First-principles data

Interstitial platinum diffusion in TaSi2 in P6_222 was studied in RPBE on r2SCAN geometries (remark: not checked against measurements), where its migration energy along [100] equals 1.67 eV, its migration barrier in all three dimensions equals 1.90 eV and its solution energy at the highest saddle point, relative to bulk Pt equals 4.20 eV.

The reaction H* + H* → H2(g) (recombinative desorption) at the two atoms of one dimer (Ge-H and Ge-H) on otherwise clean Si(001)-2×1, with its top three layers of Ge (2.36 nm² cell) was studied in r2SCAN+rVV10 (remark: this method missed its lab check on barriers; a higher saddle may lie on the way; other bonds change too; the surface rearranged as it relaxed), where its activation energy equals 1.98 eV and its Eb,rev referenced to the adsorbed products equals 0.85 eV.

Cl(ads) on Rh(211) was studied in RPBE//rev-vdW-DF2 (remark: the same calculation in rev-vdW-DF2 missed its lab check on binding energies), where its Gibbs free energy change on adsorption (harmonic) at 200 °C and 10 Pa equals -2.41 eV, its Gibbs free energy change on adsorption (harmonic) at 300 °C and 10 Pa equals -2.21 eV and its Gibbs free energy change on adsorption (harmonic) at 400 °C and 10 Pa equals -2.01 eV.

Within ωB97X-D3(BJ), gaseous TiF4(PMe3) (name: tetrafluoro(trimethylphosphine)titanium) is found to have a Hirshfeld charge of the titanium atom of 0.64 e, a Hirshfeld partial charge on each fluorine atom of -0.24 e and a Hirshfeld charge on the trimethylphosphine ligand of 0.34 e.

NH2 adsorbed on Ru(0001) precovered with 5.9 NH per nm² (1.02 nm² cell) was studied in rev-vdW-DF2 (remark: this method missed its lab check on clean surfaces; the layer rearranges into a lower form than its reference), where its formation energy referenced to gas-phase NH3 and H2 equals -0.56 eV and its ΔΔE_ads vs. clean surface (positive = weaker binding) equals 0.19 eV.

Within HSE06 + Boltzmann transport with a constant mean free path, CdI2-type IrTe2 (relaxed using the r2SCAN functional) (remark: not checked against measurements; without dispersion, so weakly bound layers or chains may lie too far apart) is found to have a Δρ⊥/ρ0 (orbital, averaged over three axes, Bλ = 100 T·nm) of 0.72 %, a Δρ⊥/ρ0 (orbital, averaged over three axes, Bλ = 1000 T·nm) of 24 %, a longitudinal orbital MR ratio [ρ(B) − ρ(0)]/ρ(0) at Bℓ = 100 T nm, three-axis mean of 0.58 % and a longitudinal orbital MR ratio [ρ(B) − ρ(0)]/ρ(0) at Bℓ = 1000 T nm, three-axis mean of 26 %.

Within DD-r2SCAN, the carbon-hydrogen pair (C_Si–H_i) in diamond cubic Si in Fd-3m (N↑ − N↓ equivalent to 1 μB at q = 0 and 0 μB at q = -1) (remark: such barriers missed their lab check, and real ones can be far lower) is found to have a ΔEb for electron capture, q = 0 (classical, from potential energy curves along the configuration coordinate) of 0.00 eV and a Marcus barrier for conduction-band electron capture by the 0 charge state of 0.00 eV.

Within PBEsol ΔSCF on r2SCAN+rVV10 geometries, a Br atom (bonded to Ta of the surface) of reacted HBr (split into Br (on Ta) and H (on Ta)) on distorted cubic TaN(100) without adsorbates (surface concentration Γ = 0.65 nm⁻²) (remark: its lab check passed, but had no case like this; the thin slab distorts; the surface is metastable, as it has a lower form; the slab is probably too thin, so it may be 0.4 eV off; other products may be lower) is found to have a BE(Br 3d5/2) relative to the Fermi edge with single-line experimental calibration of 68.76 eV.

polar orthorhombic (Pca21) ZrO2 with 12.5% Ge on the cation sites, the dopants filling adjacent cation planes in turn, normal to the a axis (variable-cell relaxation to zero stress, Zr28Ge4O64 supercell) was studied in PBEsol, where its tr(ε^S)/3 (static, relative) equals 26.2, its low-frequency dielectric constant along [100], the long axis, at constant strain equals 21.6, its clamped static relative permittivity along b equals 27.7 and its static dielectric constant along the polar c axis at fixed strain equals 29.5.

A top Ga atom (originally bonded to 5 F) carrying 1 CH3 (the surface has 1 F fewer) on GaF3 (amorphous) (surface unit cell of 1.39 nm²) was studied in r2SCAN+rVV10 (remark: one site of one small amorphous model), where its Bader net atomic charge (NAC) of Ga equals 1.81 e, its total Bader charge on the ligands equals -0.23 e, its displacement of the Ga atom toward the vacuum equals 0.12 Å, its shortest bond length between the Ga atom and the surface equals 1.85 Å and its number of bonds still linking the Ga atom to the surface equals 4.

Within rev-vdW-DF2, a ScSi(111) slab in Cmcm (outer planes as cut: Sc/Si/Si/Sc at depths of 0.0/0.1/1.9/2.0 Å, axes: 4.0 × 9.9 × 3.7 Å) (remark: not checked against measurements) is found to have a surface energy σ of 2.04 J/m².

Within scalar-relativistic LDA, the Cl–Sb pair (neutral atoms, isolated) (lowest state found, impact parameter b = 0, vs. Ecm) (remark: not checked against measurements) is found to have a minimum internuclear distance at a collision energy of 1000 eV of 0.585 Å and a minimum internuclear distance at a collision energy of 3000 eV of 0.3939 Å.

wurtzite AlN with Zn on 6.25% of the cation sites and Mo on 2.08% of the cation sites (stress-free, one quasi-random Al44Zn3MoN48 cell, uniform polarization reversal through the layered hexagonal structure) was studied in PBEsol (remark: not checked against measurements), where its activation barrier for ferroelectric switching equals 176.4 meV per formula unit, its E_reversed − E_initial (dopants fixed in place) equals -5.1 meV per formula unit and its Ps along c (ΔP/2) equals 132.2 μC/cm².

The reaction Ru(dmbd)(CO)2* + H2 → RuH(CO)2(dmbd·H)* on amorphous Al2O3 with 7.2 OH per nm², carrying the product of Ru(dmbd)(CO)3 → Ru(dmbd)(CO)2* + CO (1.11 nm² cell, gas at 10 Pa) was studied in transition-state theory on HSE06-D3(BJ)//r2SCAN+rVV10 (remark: not checked against measurements; a higher saddle may lie on the way; an unconfirmed saddle; from a constrained structure, not a true saddle; one patch of a glass that a learned potential made; the product can fall back, so it assumes a further step that takes 1 s; the slab has a lower form), where its log10 of the site-normalised net rate (s⁻¹) at 150 °C, parallel reactions not considered equals -7.9, its log10 of the site-normalised net rate (s⁻¹) at 250 °C, parallel reactions not considered equals -8.1, its log10 of the site-normalised net rate (s⁻¹) at 350 °C, parallel reactions not considered equals -8.4 and its log10 of the site-normalised net rate (s⁻¹) at 450 °C, parallel reactions not considered equals -8.6.

Within r2SCAN, tetragonal SnO2 (P42/mnm) with 4.17% of the Sn atoms replaced by Hf (1.1×10²¹ cm⁻³) (periodic dopants in charge state q = 0, undoped lattice parameters from r2SCAN, w/o SOC) (remark: not checked against measurements) is found to have an electron–dopant coupling strength (RMS matrix element × cell volume, Δk = 0.65 Å⁻¹, 1.50 eV from the CB edge) of 61 eV Å³.

A surface Mo atom (bonded to H and 10 Mo, and to C of the adsorbate; level with the adsorbate-free surface's top heavy atom; one of 2 alike) beside intact adsorbed MgCp2 on bare (110)-oriented molybdenum surface (surface concentration Γ = 0.89 nm⁻²) was studied in r2SCAN on r2SCAN+rVV10 geometries (remark: partly dissociated, with a bond stretched by over 18%), where its net Bader charge of the molybdenum atom in the ground state equals 0.14 e and its q_Bader(Mo) with the core hole (hole charge included) equals -0.32 e.

Within r2SCAN on r2SCAN+rVV10 geometries, reacted Me2S2 (split into 2 × CH3S (on Cu)) on bare Cu(111) (coverage 1.14 per nm²) (remark: other products may be lower) is found to have a work function Φ of the adsorbate/substrate system of 4.18 eV.

the gas-phase reaction Ru(acac)2(CO)2 + NH3 → Ru(NH2)(acac)(CO)2 + Hacac (acac: acetylacetonato) was studied in r2SCAN-D4//PBE0-D3(BJ) (remark: not checked against measurements; the saddle lies below the separated products; a lower saddle may have been missed; the barrier from the reactants' complex may be much higher), where its one-step enthalpic barrier at 298 K, measured from the isolated reactants equals 95.8 kJ/mol.

N on O's site next to N on O's site in hexagonal La2O3 in P-3m1 (in its lowest form at each charge) was studied in HSE06 (remark: the pair may not be bound; not checked against measurements), where its V_rel (q = -2, EF = VBM) equals 8.2 Å³, its ΔV_rel (q = -2, EF = EC) equals 6.5 Å³, its sensitivity of the defect formation energy to biaxial tensile strain in the (001) plane, charge state -2, electron chemical potential at the VBM equals -163 meV/%, its dE_f/dε for uniaxial stress ∥ [100] (ε > 0 in tension, q = -2, EF = E_VBM, min. over orientations) equals -32 meV/% and its max. dE_f/dε over orientations (uniaxial stress ∥ [100], tensile ε > 0, q = -2, EF = E_VBM) equals -25 meV/%.

gaseous PtF5 (name: platinum pentafluoride) was studied in binary-encounter-Bethe (BEB) theory on Hartree-Fock orbitals with an ωB97M-V threshold (remark: not checked against measurements; its ionization threshold is unsure; Hartree-Fock's electronic state may differ from DFT's), where its peak electron-impact total ionization cross section (TICS) equals 8.52 Å² and its position of the maximum in the electron ionisation cross-section equals 126 eV.

Within rev-vdW-DF2 on r2SCAN+rVV10 geometries, the reaction Si-H + HCl → Si-Cl + H2 of one molecule with one Si-H bond in Si36N22C28H54 model of a-SiCN:H at 39 at% H (attack at Si with 1 H, 2 N and 1 C nearest neighbors, breaking a typical 1.49 Å bond to H, itself attached to 1 Si) (remark: the same calculation in r2SCAN+rVV10 missed its lab check on reaction energies; the glass is a bond-switching model) is found to have an E_products − E_reactants (free molecule and empty glass as reactants, byproduct removed to the gas phase) of -0.89 eV.

the gas-phase dissociative ionization e⁻ + AlH(nPr) → Al(nPr) + H⁺ + 2 e⁻ was studied in ωB97M-V//ωB97X-D3(BJ) (remark: not checked against measurements), where its reaction threshold energy from thermochemistry at 0 K equals 15.36 eV.

Within r2SCAN, interfacial W in the Cu(111)/bcc-Ta(110) coincidence-lattice supercell (one solute atom per 0.78 nm², with Ta strained 3.1% and -2.7% to fit a 14:10 surface-cell match at 10.2° rotation) (remark: this method missed its lab check; an idealized interface, with no sites tried inside the Ta; the conductor would break within itself first) is found to have a ΔW_sep per solute atom (Rice-Wang), solute on the Cu fracture surface, negative for embrittlement of 1.08 eV and a work of separation with solute minus that without, per area (solute on the Cu side of the fracture) of 0.22 J/m².

Within r2SCAN-D4//PBE0-D3(BJ), the gas-phase reaction WHCl4 → WCl3 + HCl (remark: not checked against measurements; the products need a change of spin) is found to have an enthalpy of activation at 298 K (one step) of 190.0 kJ/mol.

Within binary-encounter-Bethe (BEB) theory on Hartree-Fock orbitals with an ωB97M-V threshold, gaseous Si(OMe)(OEt) (name: ethoxo(methoxo)silicon) (remark: not checked against measurements) is found to have a peak electron-impact total ionization cross section (TICS) of 13.8 Å² and a position of the maximum in the electron ionisation cross-section of 79 eV.

Within r2SCAN, layered hexagonal (held flat) Al0.75Sc0.25N with Ca on 4.17% of the cation sites and Zr on 4.17% of the cation sites (stress-free, one quasi-random Al32Sc12Zr2Ca2N48 cell) (remark: not checked against measurements) is found to have a unit-cell edge length a of 3.449 Å and a unit-cell edge c of 4.319 Å.

Within transition-state theory on ωB97M-V//r2SCAN+rVV10, the reaction Mo(cht)(CO)3 → Mo(cht)(CO)2* + CO (Mo(cht)(CO)3 = tricarbonyl(cycloheptatriene)molybdenum) at a full inhibitor layer of acetylacetone (enol) (bound by Hacac + NH2* → C5H7O2* + NH3; 3.4 per nm²), less one molecule per cell, on a-Si3N4 with 4.3 NH2/nm² and 4.3 NH/nm² (A = 1.16 nm², P = 10 Pa) (remark: not checked against measurements; from a constrained structure, not a true saddle; its edge-sharing tetrahedra may be unusually reactive; one patch of a glass that a learned potential made; the separated products may be too high; the slab has a lower form; with estimated vibrations) is found to have a log10 of the site-normalised net rate (s⁻¹) at 150 °C, parallel reactions not considered of -25.8, a log10 of the site-normalised net rate (s⁻¹) at 250 °C, parallel reactions not considered of -21.2 and a log10 of the site-normalised net rate (s⁻¹) at 350 °C, parallel reactions not considered of -18.1.

the 180° wall between polar domains on the (10-10) plane of wurtzite AgI (zigzag IDB*, -3% biaxial strain in the c-plane) was studied in r2SCAN+rVV10 (remark: not checked against measurements; the cell's two walls may interact; sensitive to the k-mesh; a lower form on the path isn't counted), where its DW energy equals -70.4 mJ/m².

Within r2SCAN, an O atom (neighbours Zn at 2.01 Å (which has 5 O), In at 2.06 Å (4 O), In at 2.10 Å (6 O); 2.47 Å from the defect) at an O vacancy holding one H (charge +1; as H on metal; the missing O was bonded to 3 In and 1 Zn; nearest metals Zn at 1.8 Å, In at 2.1 Å, In at 2.5 Å, In at 2.6 Å and Zn at 3.6 Å) in amorphous indium gallium zinc oxide with an atomic ratio of In:Ga:Zn = 3:1:2 (remark: not checked against measurements; a learned potential made the glass; without the cell's charged background, about 0.2 eV higher per unit of positive charge; with the core hole its sign may differ) is found to have an initial-state oxygen 1s core-electron binding energy minus its mean value in the film without defects of -0.39 eV and a defect-induced initial-state shift in the O 1s binding energy of the same atom of 0.35 eV.

Within RPBE//rev-vdW-DF2, the reaction Ni(EtCp)2* → Ni(EtCp)* + (EtCp)* on Al/Ni-terminated NiAl(110) (remark: the saddle is mainly another motion than the bond's breaking; the reactant is unbound in this method, so this means little) is found to have an energy barrier for the surface reaction from the adsorbed initial state of 1.16 eV.

the Σ3 (552)/(112)[1-10] asymmetric tilt grain boundary in bcc W was studied in r2SCAN (remark: not checked against measurements), where its work of separation of the interface equals 5.18 J/m².

zinc blende Al0.67Sc0.33N with Ga on 50% of the cation sites (stress-free, one quasi-random Ga24Sc16Al8N48 cell) was studied in PBEsol, where its unit-cell edge length a equals 4.593 Å.